| formula | symmetry | system | experiment | theory | calculated E_g [eV] |
|---|---|---|---|---|---|
| Pb6SeTe5 | P2/m, #10 | +3% shear strain between [100] and [001] | - | PBE | 0.53 |
| SnGe3O8 | Immm, #71 | - | - | PBE | 0.87 |
| CdZn2S3 | P3m1 | -3.6% uniaxial strain along [1-100] | - | r²SCAN | 1.80 |
| cubic perovskite strontium hafnate | - | - | band gap = 6.1 eV (cubic perovskite) | HSE06 | 4.87 |
| WReTe4 | P-6m2 | at 6 GPa | - | r²SCAN+rVV10 | 0.00 |
| CuNi | P-6m2, #187 | at 5 GPa | - | r²SCAN | 0.00 |
| RuCuAl2 | P4mm | - | - | PBE | 0.00 |
| MgSnO2 | P4mm, #99 | - | - | vdW-DF2 | 1.70 |
| wurtzite aluminum nitride | P63mc, #186 | - | band gap = 6.0 eV (wurtzite, 300 K) | r²SCAN | 4.88 |
| Bi2Al4O9 | Pbam | -1.5% biaxial strain in the (001) plane | - | LAK | 3.23 |
| MgZnO2 | R-3m, #166 | +2.4% uniaxial strain along [0001] | Mg0.5Zn0.5O (alloy): band gap = 4.5 eV (film, metastable solid solution) | LDA | 2.22 |
| BaPbZr2O6 | Pmm2 | -3% biaxial strain in the (001) plane | - | HSE06@PBE | 4.93 |
| ScInO3 | R3c, #161 | - | - | PBE | 2.76 |
| SbTaAs2Cl2 | P3m1, #156 | at 4 GPa | - | r²SCAN | 0.00 |
| Sc2GaN3 | P-3m1 | -0.8% uniaxial strain along [11-20] | - | PBEsol | 0.69 |
| LiGaSSe | P3m1, #156 | +1% biaxial strain in the (0001) plane | - | r²SCAN+rVV10 | 0.00 |